Simulation summary

compound  system  theory  remark  (+2/+1) charge transition level above the VBM of amorphous InGaZnO4 [eV]
interstitial O near the interface of amorphous SiO2 on amorphous InGaZnO4  1.8 Å into the amorphous InGaZnO4 from interface 1, bonded to 1 In + 1 Si + 1 Zn at charge +2, bonded to 1 In + 1 Si + 1 Zn at charge -2  TASK  one site in one model; the defect moves or rebonds away from this site; not converged with the cell's size; its depth differs with its charge; the same calculation in HSE06 missed its lab check  0.38